DFT results

Calculations on In2O3 (Pnma) with r²SCAN (remark: doubtful: it includes the strain energy of another functional's geometry) yield an energy relative to the Ia-3 structure of 230.8 meV/atom.